Calculated properties

clean Cu(111), reaction MeSO3H → O3SMe* + H* (by O-H scission; MeSO3H = methanesulfonic acid), in-plane cell area 0.88 nm², pressure of the gas 10 Pa by transition-state theory on optB88-vdW//r2SCAN+rVV10 (remark: r2SCAN+rVV10 missed its lab check on sticking probabilities) → Arrhenius activation energy of the reaction from the adsorbed state at 250 °C 0.33 eV, log10 of the rate constant from the adsorbed state in s⁻¹ at 250 °C 9.5, log10 of the back-reaction rate constant in s⁻¹ at 250 °C 3.8, log10 γ (γ = reaction probability per collision) at 250 °C -2.1
a-SiO2 (4.1 OH/nm²), reaction [C2H3O2]* + Mo(cht)(CO)3 → [C2H3O2]Mo(cht)(CO)2* + CO (Mo(cht)(CO)3 = tricarbonyl(cycloheptatriene)molybdenum) at a full inhibitor layer of acetic acid (bound by AcOH + OH* → C2H3O2* + H2O; 3.4 per nm²), in-plane cell area 1.45 nm², pressure of the gas 10 Pa by transition-state theory on ωB97M-V//r2SCAN+rVV10 (remark: not checked against measurements; an unconfirmed saddle; one patch of a glass that a learned potential made; the slab has a lower form; with estimated vibrations) → Arrhenius activation energy of the reaction from the adsorbed state at 250 °C 1.52 eV, log10 of the rate constant from the adsorbed state in s⁻¹ at 250 °C -1.5, log10 of the back-reaction rate constant in s⁻¹ at 250 °C 6.2, log10 γ (γ = reaction probability per collision) at 250 °C -12.7